Calculated properties

monoclinic In5AlP3As3 (Cm, monoclinic)
functional: PW91
remark: doubtful: it includes the strain energy of another functional's geometry
mixing energy relative to Al2PAs and In2PAs in the Cm structure: 6.742 meV atom⁻¹

AlInPAs (Cm)
functional: PW91
remark: doubtful: it includes the strain energy of another functional's geometry
mixing energy relative to Al2PAs and In2PAs in the Cm structure: 4.979 meV atom⁻¹